- intermetallic MgIr (space group Pm3̄m, No. 221): r²SCAN reflectivity (450 nm) 51 %, reflectivity (550 nm) 49 %, reflectivity (633 nm) 76 %, reflectivity (650 nm) 80 %
- intermetallic CaSc₂Pd₄Zn (space group R3̄m, No. 166): r²SCAN reflectivity (450 nm) 39 %, reflectivity (550 nm) 43 %, reflectivity (633 nm) 44 %, reflectivity (650 nm) 48 %
- intermetallic La₆IrPt₅ (space group C2/m, No. 12): r²SCAN reflectivity (450 nm) 40 %, reflectivity (550 nm) 57 %, reflectivity (633 nm) 65 %, reflectivity (650 nm) 63 %
- intermetallic SrCuGa₃ (space group Cmcm, No. 63): r²SCAN reflectivity (450 nm) 51 %, reflectivity (550 nm) 56 %, reflectivity (633 nm) 64 %, reflectivity (650 nm) 65 %